Simulation summary

compound  symmetry  functional  result
FrK2Ag3As2  R-3m, rhombohedral  r²SCAN+rVV10 shifted to the HSE06 gap  n_o(589 nm) 3.60; refractive index n in the crystallographic c direction at λ = 589 nm 3.34
BaNd2Ti3O10  Cmcm, orthorhombic  r²SCAN  stiffness coefficient c44 74.6 GPa; stiffness coefficient c55 97.7 GPa; stiffness coefficient c66 48.9 GPa